First-principles data

Within ωB97X-D3(BJ), the transition state of the gas-phase protolysis Rh(hfac)(CO)2 + HI → RhI(CO)2 + Hhfac (singlet path; Hhfac: hexafluoroacetylacetone (enol), hfac: hexafluoroacetylacetonate) is found to have a bond-forming H···O distance of 1.87 Å and a Mayer bond order (MBO) of the H–O bond being formed of 0.04.
Within ωB97X-D3(BJ), an intermediate of the gas-phase protolysis Ir(hfac)(CO)2 + HI → IrI(CO)2 + Hhfac (singlet, whose only reacting bonds are the old Ir-O and the new Ir-I; Hhfac: hexafluoroacetylacetone (enol), hfac: hexafluoroacetylacetonate) is found to have a r_H–O (bond formed during the reaction) of 2.56 Å and a MBO of the H–O bond that forms in the reaction of 0.00.
Within ωB97X-D3(BJ), the gas-phase reaction Ru(acac)2(CO)2 + C6H5OH → Ru(OC6H5)(acac)(CO)2 + Hacac (second reactant: a molecular model of a phenolic hydroxyl; surface modeled: an oxidised carbon mask, or a resist; Hacac: acetylacetone (enol), acac: acetylacetonate) is found to have a r_H–O (new bond in product 2) of 1.01 Å and a Mayer bond order of the second product's new hydrogen–oxygen bond of 0.86.
the reactant complex of the gas-phase protolysis MoO2(acac)2 + CH3OH → MoO2(CH3O)(acac) + Hacac (singlet; Hacac: acetylacetone (enol), acac: acetylacetonate) was studied in ωB97X-D3(BJ), where its r_H–O (bond formed during the reaction) equals 1.89 Å and its MBO of the H–O bond that forms in the reaction equals 0.00.
Within ωB97X-D3(BJ), the reactant complex of the gas-phase protolysis Ru(acac)2(CO)2 + HCOOH → Ru(HCOO)(acac)(CO)2 + Hacac (singlet; Hacac: acetylacetone (enol), acac: acetylacetonate) is found to have a r_H–O (bond formed during the reaction) of 1.72 Å and a MBO of the H–O bond that forms in the reaction of 0.07.
Within ωB97X-D3(BJ), the gas-phase protonolysis TS for Si(OCH3)4 + HI → SiI(OCH3)3 + CH3OH (on the singlet potential energy surface) is found to have a bond-forming H···O distance of 0.99 Å and a Mayer bond order (MBO) of the H–O bond being formed of 0.84.
Within ωB97X-D3(BJ), the reactant complex of the gas-phase addition Mo((CH3)3CN)2Cl2 + CH3OH → Mo((CH3)3CNH)((CH3)3CN)(CH3O)Cl2 (S = 0) is found to have a distance between the H and O atoms whose bond is broken in the reaction of 0.97 Å, a H-O Mayer bond order (bond broken by the reaction) of 0.92, a r_Mo–O (bond formed during the reaction) of 2.31 Å, a MBO of the Mo–O bond that forms in the reaction of 0.33, a r_H–N (bond formed during the reaction) of 3.31 Å and a MBO of the H–N bond that forms in the reaction of 0.00.
Within ωB97X-D3(BJ), the reactant complex of the protolysis reaction Ti(CH3CH(CH3)O)4 + HCOOH → Ti(CH3CH(CH3)O)3(HCOO) + CH3CH(CH3)OH in the gas phase (S = 0) is found to have a r_H–O (bond formed during the reaction) of 1.42 Å and a MBO of the H–O bond that forms in the reaction of 0.23.